DFT results

DFT-r2SCAN predicts that ZnSe (space group F-43m) doped with 6.9×10²⁰ cm⁻³ As occupying 3.12% of the Se sublattice (periodic charge-neutral doping, pristine r2SCAN lattice constants, SOC not included) (remark: not checked against measurements) has a Fermi-surface spectral weight of the unfolded band of 63 %, an arsenic admixture in the band at the Fermi energy of 16 % and a Fermi-surface band character from the original atom on the dopant site, before substitution of 2.4 %.
DFT-r2SCAN predicts that Ge-doped AlAs (F-43m, 6.25% of As sites substituted, 1.4×10²¹ cm⁻³) (periodic charge-neutral doping, pristine r2SCAN lattice constants, SOC not included) (remark: not checked against measurements) has a Fermi-surface spectral weight of the unfolded band of 61 %, a germanium admixture in the band at the Fermi energy of 22 % and a Fermi-surface band character from the original atom on the dopant site, before substitution of 5.1 %.